Calculated properties

harmonic transition-state theory on r2SCAN+rVV10//rev-vdW-DF2 run on splitting of Al(C₂H₅)₃I* into Al(C₂H₅)₂I* + C₂H₅* on the mixed aluminum/scandium-terminated Al₃Sc(111) surface (remark: the same calculation in rev-vdW-DF2 missed its lab check on barriers; an adsorbate has partly split; no saddle, as the path falls straight to the products) finished: log10 of the backward rate constant in s⁻¹ (300 °C, per site at unit coverages) = 1.8
B2GP-PLYP-D3(BJ)//ωB97X-D3(BJ) run on e + AlI₂ → I + AlI+ + 2e (dissociative ionization, gas phase) (remark: not checked against measurements) finished: thermochemical threshold energy at 0 K = 10.32 eV